| Compound | Space group | System | Method | Remark | Formation energy [eV] |
|---|---|---|---|---|---|
| MgZnSiO4 | C2/m, no. 12 | neutral Si vacancy, 28 atoms per supercell, pure elements as reference | rMS-RPBEl | doubtful: it includes the strain energy of another functional's geometry | 12.19 |
| MgHf4Zr5 | P4/mmm | neutral Hf vacancy (site 2 of 2), 40-atom cell, from the pure elements | r²SCAN+SOC | doubtful: it includes the strain energy of another functional's geometry | 2.26 |
| MnAuO3 | P21/m | neutral Au interstitial, 30-atom cell, from the pure elements | r2SCAN | not the ground state | 3.66 |
| nickel gallium germanide Ni4Ga3Ge | R3, no. 146 | neutral Ge antisite on the Ni site (next to 6 Ga, 1 Ge and 6 Ni), 32 atoms per supercell, pure elements as reference | r²SCAN+rVV10 | - | 3.06 |
| intermetallic ScCu9Al2 | C2/m, no. 12 | neutral Al vacancy, 36 atoms per supercell, pure elements as reference | r2SCAN | - | 1.92 |
| LaRhPF | P4/nmm, no. 129 | neutral La antisite on the Rh site, 32 atoms per supercell, pure elements as reference | PBEsol | doubtful: the cell, or its vacuum, may be too small for this result | 3.31 |
| indium gallium fluoride InGaF6 | P-31c, no. 163 | neutral interstitial H, 48 atoms per supercell, pure elements as reference | r²SCAN+D3(BJ)-ATM | doubtful: it includes the strain energy of another functional's geometry | 2.03 |
| cesium sodium vanadium fluoride Cs2NaVF6 | R-3m, no. 166 | neutral F vacancy (site 1 of 2), 40 atoms per supercell, pure elements as reference | PBEsol | - | 5.40 |
| intermetallic Ag4GaSn | C2/m, no. 12 | neutral Ga vacancy, 24 atoms per supercell, pure elements as reference | PBEsol | - | 1.03 |
| intermetallic CrCo2Zn2 | I4/mmm, no. 139 | neutral Cr vacancy, 25 atoms per supercell, pure elements as reference | HSE06 | doubtful: it includes the strain energy of another functional's geometry | 1.14 |
| Si4C3Sn | R3m | neutral Sn vacancy, 32-atom cell, from the pure elements | r2SCAN | - | 3.50 |
| Sr2Bi3 | Pnna | neutral O interstitial, 40-atom cell, Bi-rich | r2SCAN | - | -2.62 |
| Zn8S3Se2Te3 | Pm | neutral Te vacancy (site 2 of 3), 32-atom cell, from the pure elements | LDA | doubtful: it includes the strain energy of another functional's geometry | 3.47 |
| palladium tin selenide PdSnSe4 | C2/m, no. 12 | neutral Sn antisite on the Se site (next to 1 Pd and 2 Sn), 36 atoms per supercell, pure elements as reference | optB88-vdW | doubtful: it includes the strain energy of another functional's geometry | 0.73 |
| zirconium niobium sulfide Zr3NbS8 | R-3m, no. 166 | neutral S vacancy (next to 3 Zr), 24 atoms per supercell, pure elements as reference | rVV10 | - | 3.76 |
| Sc5In3N8 | P2/m | neutral N vacancy (site 2 of 4), 32-atom cell, from the pure elements | HSE06 | doubtful: it includes the strain energy of another functional's geometry | 2.99 |